elementary step CHC(O)NC* + * → CNCO* + CH* on Ru(10-15) by rev-vdW-DF2 (remark: not checked against measurements) → surface reaction energy ΔE, each adsorbate in its own cell -0.43 eV
non-crystalline SiOₓ of composition x = 1.75 (Si40O70 cell), reaction Si-O + HF → Si-F + H-O of one molecule with one Si-O bond, one bond chosen for product stability, 1.63 Å long, coordination 4 O at the attacked Si and 2 Si at the leaving O, angle at that O 139° by rev-vdW-DF2 on r2SCAN+rVV10 geometries (remark: the same calculation in r2SCAN+rVV10 missed its lab check on reaction energies; the glass is a bond-switching model) → reaction energy relative to the gas-phase molecule and the pristine glass (negative = exothermic) -0.74 eV
dimerized Ge(100)-(2×1) surface saturated with one H atom per dimer atom, reaction Ge-H* + SiH2Cl2 → Ge-Cl* + SiH3Cl, in-plane cell area 1.28 nm² by optB88-vdW//r2SCAN+rVV10 (remark: not checked against measurements) → reaction energy to the adsorbed products, relative to the separated reactants -0.30 eV, reaction energy to the fully separated products, referenced to the separated reactants 0.04 eV, energy cost of desorbing the volatile by-product 0.34 eV
SiH2F* → SiH2* + F* on Mo(111) by RPBE//rev-vdW-DF2 (remark: not checked against measurements) → surface reaction energy ΔE, each adsorbate in its own cell -0.29 eV
glassy SiO2, reaction Si-O + CH3OH → Si-OCH3 + H-O of one molecule with one Si-O bond, on average for 3 bonds taken as representative by r2SCAN+rVV10 (remark: this method missed its lab check on reaction energies; a learned potential made the glass) → reaction energy relative to the gas-phase molecule and the pristine glass (negative = exothermic) 0.54 eV
SiCl2F* → SiCl2* + F* on the Si-terminated NbSi2(10-12) surface by RPBE//rev-vdW-DF2 (remark: not checked against measurements) → surface reaction energy ΔE, each adsorbate in its own cell 0.07 eV
Hf(NH)Br2* dissociation to HfNBr2* + H* on the HfN(100) surface exposing both Hf and N by r2SCAN+rVV10//rev-vdW-DF2 (remark: this method puts whole depositions too far uphill; the program warned about an electronic state) → surface reaction energy ΔE, each adsorbate in its own cell -0.16 eV
the reaction CH3CH2CH2CH* → CH3CH2CH2C* + H* on Al/Ni-terminated NiAl(110) by RPBE//rev-vdW-DF2 (remark: not checked against measurements) → surface reaction energy ΔE, each adsorbate in its own cell -0.37 eV